Calculated properties

TaDy3O7 in C222_1, #20 / GW (G0W0@r2SCAN) (remark: 4f levels left out) / theoretical band-gap energy: 5.7 eV
PdZnTeO6 in P-31c, #163 / GW (G0W0@r2SCAN) / theoretical band-gap energy: 3.3 eV
Zr3Pd2CuAl3 in P-62m / r²SCAN / theoretical band-gap energy: 0.0 eV
Pu2Cs2O7 in C2/m, #12 / HSE06 / theoretical band-gap energy: 2.3 eV
Ir2Se2BrCl in Pmm2 / HSE06 / theoretical band-gap energy: 0.7 eV
Tl2US4 in Pbam / HSE06 / theoretical band-gap energy: 1.3 eV
SrTeO4 in Pbcn, #60 / GW (G0W0@r2SCAN) / theoretical band-gap energy: 5.4 eV
GdFrS4 in P4/nbm, #125 / r2SCAN+rVV10 / theoretical band-gap energy: 1.4 eV
IrLiRb2Cl6 in P-3m1, #164 / HSE06 / theoretical band-gap energy: 3.5 eV
C18H16Cl2 in P-1, #2 / HSE06 / theoretical band-gap energy: 4.0 eV
AlNi6Sc12 in Im-3, #204 / r²SCAN / theoretical band-gap energy: 0.0 eV
C24H26N4S2 in P-1, #2 / HSE06 / theoretical band-gap energy: 2.6 eV
BaSrAmSbO6 in P-1 / HSE06 / theoretical band-gap energy: 2.9 eV
La2SrBa3Te6 in C2/m, #12 / HSE06 / theoretical band-gap energy: 0.0 eV
PtPd2Si in Fmmm, #69 / HSE06 / theoretical band-gap energy: 0.0 eV
Rh2NiSr2 in Cmce, #64 / r²SCAN / theoretical band-gap energy: 0.0 eV